Crystal  Symmetry  Method  Energy of formation [eV/atom]
intermetallic VCoNi2  P4/mmm, #123  r2SCAN meta-GGA  -0.1